Computed values

Crystal  Space group  Case  Functional  Remark  Result
La3Cu2Sn2(100)  Immm  4.4 Å thick film  HSE  doubtful: it includes the strain energy of another functional's geometry  surface energy 1.00 J/m2
MgB(11-20)  R-3m  6.2 Å thick film  r²SCAN  -  work function 4.11 eV
post-perovskite calcium iridate(110)  -  12.1 Å thick film  BLYP  -  work function 4.31 eV
Na2LiCoH6  P-3m1  (11-20) surface, 10.0 Å film  TM  -  electron affinity 2.78 eV
LuRhSn  P31m  Cu(Rh) center (next to 6 Lu and 3 Sn), 1 of 9 replaced  GGA-PBEsol  -  density of states within about 0.4 eV of the Fermi level 0.488 states/eV per atom
In2SeS  -  free-standing 2D crystal  PET-OMAD-S (machine-learned potential)  doubtful: the cell and its end members may not have kept one structure  energy of mixing from InSe and InS as such sheets 1.489 meV/atom
Sc6Zn2CS  C2/m  -  HSE  -  calculated band gap 0.00 eV
PdNiGe  P4/nmm  Cr substituting for Ge, 1 in 8  GGA-PBEsol  -  density of states within about 0.4 eV of the Fermi level 0.405 states/eV per atom; spin polarisation near the Fermi level 48.25 %; net spin moment of the cell 3.245 μB; largest spin moment on one atom 2.773 μB
magnesium metasilicate ilmenite  -  Ru(Si) center, 1 of 14 replaced  HSE  -  calculated gap between filled and empty levels 2.533 eV; net spin moment of the cell 2 μB; largest spin moment on one atom 1.595 μB
Au3Zn  P-6m2  -  HSE  doubtful: it includes the strain energy of another functional's geometry  formation energy -0.10 eV/atom
Ca4AlSn3  C2/c  Zr(Ca) center, 1 of 16 replaced  PET-OMAD-S (machine-learned potential)  -  substitution energy 1.02 eV
Li2ZnSi(110)  F-43m  8.5 Å thick film  DFT-LDA  -  work function 3.25 eV
Mg6IrZn  I4/mmm  -  HSE  -  density of states within about 0.4 eV of the Fermi level 0.267 states/eV per atom; shear modulus (Hill average) 31.57 GPa; Young's modulus (Hill average) 79.89 GPa; elastic constant C11 119.3 GPa; elastic constant C12 17.02 GPa; elastic constant C13 46.65 GPa
HgZnSe2(100)  Pna21  10.7 Å thick film  GGA-PBEsol  -  ionization potential 5.48 eV
Y2RhPd  Fm-3m  (110) surface, 7.3 Å film  GGA-PBEsol  doubtful  density of states within about 0.2 eV of the Fermi level 0.729 states/eV per atom
Na3Ba3As2Bi  P-62m  -  PET-OMat-S (machine-learned potential)  -  bulk modulus 28 GPa
y-YPS  -  Bi(Si) center (site 1 of 2), 1 of 8 replaced  r2SCAN+rVV10  -  net spin moment of the cell 1 μB; largest spin moment on one atom 0.240 μB
Ti2Mo3Si4  P21/c  (100) surface, 12.3 Å film  HSE12s+SOC  -  calculated band gap 0.00 eV
NbNi8  I4/mmm  -  MACE-MPA-0 (machine-learned potential)  -  lowest optical phonon at the zone centre (negative if imaginary) 141.1 cm⁻¹
In2AlN3  Cm  -  mBJ  -  calculated widest gap near the Fermi level 1.581 eV; calculated gap between filled and empty levels 1.581 eV
HfTaS2Se2  -  vanadium-on-hafnium substitution in a sheet, 1 of 6 replaced  r²SCAN  -  lattice constant a 3.558 Å; lattice constant b 6.207 Å; height between the outermost atoms 3.141 Å; mean distance from the doped site to its 6 nearest neighbours 2.558 Å; change in area per atom 0.100 %
W2TiMoTe8  P-6m2  neutral O interstitial, 36-atom cell, from the pure elements  GGA-PBEsol  doubtful: it includes the strain energy of another functional's geometry  formation energy -1.55 eV
K3Na2I5(010)  Immm  13.7 Å thick film  HSE  -  calculated smallest direct gap 4.794 eV
RuIrCo3  -  (010) film, about 7 Å thick (on the ordered crystal's own axes), with Rh for the outermost Co  HSE  -  density of states within about 0.2 eV of the Fermi level 0.664 states/eV per atom; spin polarisation near the Fermi level -14.87 %; largest spin moment on one atom 2.263 μB